DFT results

Calculations on Pb$_2$W (P6$_2$22) with SevenNet-0 (machine-learned potential) (remark: doubtful: it relaxed to a cell whose proportions differ from the given one's by over 8%) yield a formation energy of 1.2 eV atom⁻¹.
Calculations on GaGe$_2$SbTe$_5$ (P3m1) with DFT-LDA yield a formation energy of -0.1 eV atom⁻¹.
Calculations on a sheet of MnCoSeTe with GGA-PBE (remark: doubtful) yield a formation energy of -0.2 eV atom⁻¹.
With PET-OMat-S (machine-learned potential), we obtain for Ta5NbC2N4 (Cm) a formation energy of -0.9 eV atom⁻¹.
With PET-OMat-S (machine-learned potential), we obtain for AlN$_2$W (P-3m1) a formation energy of -0.7 eV atom⁻¹.
Calculations on Al$_2$B$_4$N$_3$Sb$_3$ (Amm2) with LAK (remark: doubtful: it includes the strain energy of another functional's geometry) yield a formation energy of 0.4 eV atom⁻¹.
With GGA-PBEsol, we obtain for LuPtSn$_2$ (P4/mmm) a formation energy of -0.6 eV atom⁻¹.
Calculations on Zr2Ti2VN5 (R-3m) with GGA-PBE (remark: doubtful: it includes the strain energy of another functional's geometry) yield a formation energy of -1.5 eV atom⁻¹.
With r²SCAN, we obtain for Al$_2$Ga$_3$InSb$_6$ (P3m1) (remark: doubtful: it includes the strain energy of another functional's geometry) a formation energy of -0.2 eV atom⁻¹.
With PET-OMat-S (machine-learned potential), we obtain for MgPbSSe (R3m) a formation energy of -0.8 eV atom⁻¹.
With GGA-PBEsol, we obtain for monoclinic C$_5$Nb$_6$ (C2/m) a formation energy of -0.7 eV atom⁻¹.
With MACE-MPA-0 (machine-learned potential), we obtain for HfPtSe$_2$Te$_2$ (P2/m) a formation energy of -0.6 eV atom⁻¹.
With GGA-PBEsol, we obtain for BiNbO4 (Cmmm) a formation energy of -2.0 eV atom⁻¹.
With RPBE, we obtain for a sheet of SSeW a formation energy of -0.3 eV atom⁻¹.
With GGA-PBE, we obtain for ordered Mg$_{0.375}$Zn$_{0.625}$O (P3m1) (P3m1-type order, 25% pairs of dissimilar atoms) (remark: doubtful: it includes the strain energy of another functional's geometry) a formation energy of -1.8 eV atom⁻¹.
With GGA-PBEsol, we obtain for a sheet of zirconium diselenide a formation energy of -1.3 eV atom⁻¹.
With r²SCAN, we obtain for scandium tantalate (Cmc2$_1$) (remark: doubtful: it includes the strain energy of another functional's geometry) a formation energy of -3.4 eV atom⁻¹.
Calculations on AgCuI$_2$ (P-4m2) with GGA-PBEsol yield a formation energy of -0.3 eV atom⁻¹.
Calculations on ordered Ga$_{0.625}$Al$_{0.375}$Se (P3m1) with r²SCAN (remark: doubtful: it includes the strain energy of another functional's geometry) yield a formation energy of -0.8 eV atom⁻¹.
With PET-OMAD-S (machine-learned potential), we obtain for Al$_3$C$_3$Sc (P6$_3$/mmc) a formation energy of -0.4 eV atom⁻¹.
Calculations on ZrVRe (Imma) with GGA-PBEsol yield a formation energy of -0.4 eV atom⁻¹.
With GGA-PBE, we obtain for HgSeSnTe (P4/mmm) (remark: doubtful: it includes the strain energy of another functional's geometry) a formation energy of -0.2 eV atom⁻¹.
With LAK, we obtain for Cd$_2$MgO$_4$Sn (Amm2) (remark: doubtful: it includes the strain energy of another functional's geometry) a formation energy of -1.6 eV atom⁻¹.
Calculations on GeSnSeTe (P-6m2) with PET-MAD-S 1.6 (machine-learned potential) (remark: doubtful: it includes the strain energy of another functional's geometry) yield a formation energy of -0.1 eV atom⁻¹.